Computed values

Experiment gives TiMgO3 (R-3) a formation enthalpy of -1573.6 kJ/mol, or -3.2619 eV/atom.
Q: What does SCAN give for TiMgO3 in No. 99?
A: The energy of formation is -3.1 eV/atom.

Task: estimate the GGA-PBE result for CoNiO2 in No. 166.
Answer: density 6.376 g/cm³, mean distance to the nearest neighbour 1.844 Å, lattice constant a 2.829 Å, lattice constant c 16.86 Å and mean distance from the Ni site to its 2 nearest neighbours 1.823 Å

Q: What does GFN1-xTB (tight binding) give for SiGe in No. 45 (+3.6% biaxial strain in the (001) plane)?
A: The volume is 22 Å³/atom.

Task: estimate the rSCAN result for Al2GaIn2Sb5 in No. 8 (-4.5% biaxial strain in the (001) plane).
Answer: mean electron mass 0.15 m_e